Computed values

In experiments on MgTiO3 (geikielite, R-3), the band gap is 3.7 eV. Calculations on LiNbO3-type magnesium titanate with DFT-HSE06 yield a theoretical Eg of 5.11 eV.

Calculations on CaNi₂Zn₂ (space group I4/mmm) (wavelength: 633, thickness: 10) with DFT-PBEsol yield a b* (yellowness/blueness) of 2, a CIELAB chroma C*ab of 3, a fraction of incident solar radiation absorbed by a flat surface of 35 %, a T_vis (daylight, 10 nm thick film) of 25 %, a width of the photon-energy range with indefinite permittivity of 0.00 eV and a polarised reflectance contrast ΔR at 633 nm of 1 points.

Calculations on Li₃BaHg₂ (space group P6/mmm) with DFT-PBEsol yield a formation energy from the elements of -0.38 eV atom⁻¹.

Calculations on Ni5Al3 (space group Cmmm) with DFT-r2SCAN yield a theoretical Eg of 0.00 eV.

Calculations on KLaHf2O6 (space group Cm) with DFT-r2SCAN yield a magnetic moment per atom of 0.00 μB/atom.

Calculations on TlCuZrSe3 (space group Cmcm) with DFT-HSE06 yield a V/N of 24.2 A^3/atom.

Calculations on BiCdO₂Cl (space group P2₁/m) with DFT-r2SCAN yield a formation energy from the elements of -1.38 eV atom⁻¹.

With RPBE, we obtain for 211 MAX phase Zr₂AlC (compare: mixture) a V_RPBE of 17.72 A^3/atom and an E_form (GGA-RPBE) of -0.659 eV atom⁻¹.